Crystal & System & Functional & Remark & Ea [eV] & Reverse activation energy from the adsorbed products [eV] \\
\hline
W(110) with 5.3×10¹⁴ Cl/cm² on its terrace & etch step *WCl4 + *Cl → WCl5(g) (the W is an adatom, and takes Cl from the terrace), A = 1.13 nm² per surface cell & rev-vdW-DF2//r²SCAN+rVV10 & not checked against measurements; a higher saddle may lie on the way & 0.59 & 0.20 \\